Simulation summary

Formula	Symmetry	Case	Method	Theoretical band gap [eV]
Cd2Zn3S4Se	#119	with the lattice vectors of Mg2Zn3S4Se	hybrid DFT (HSE06)	2.45